DFT results

## D024 HfPd3 (P63/mmc), Ta dopant on a Hf site (site 1 of 2), 25% Ta
r2SCAN meta-GGA results
DOS near EF (about ±0.4 eV): 0.285 states/eV per atom

## CoAuSi2 (Pmn21)
WC results
remark: doubtful: the average over energy may be far from the value at the Fermi level itself, and can even change the other way
DOS near EF (about ±0.4 eV): 0.357 states/eV per atom

## NbWTe4 (P-6m2), neutral Nb self-interstitial, 24-atom cell
rev-vdW-DF2 results
DOS near EF (about ±0.4 eV): 0.467 states/eV per atom

## TaAl12 (Im-3)
r2SCAN meta-GGA results
remark: doubtful
DOS near EF (about ±0.4 eV): 0.446 states/eV per atom

## MoSn3S8 (R-3m), P dopant on a S site (next to 3 Sn), 1 in 16
DFT (PBE) results
remark: doubtful: the average over energy may be far from the value at the Fermi level itself, and can even change the other way
DOS near EF (about ±0.4 eV): 0.452 states/eV per atom

## Hf2Ta3C5 (C2/m), neutral Ta vacancy (site 2 of 2), 30-atom cell
optB86b-vdW results
DOS near EF (about ±0.4 eV): 0.219 states/eV per atom

## WHf3Se8 (Pmm2), P substituting for Se (site 4 of 4), 1 in 16
rVV10 results
DOS near EF (about ±0.4 eV): 0.427 states/eV per atom

## In7Bi (P-6m2)
DFT-LDA results
remark: doubtful: the k-mesh, or the interpolation on it, may be too coarse
DOS near EF (about ±0.4 eV): 0.505 states/eV per atom